| crystal | symmetry | system | functional | surface formation energy [J m-2] |
|---|---|---|---|---|
| TiNi6Ga | P4/mmm | (113) surface | r²SCAN | 2.41 |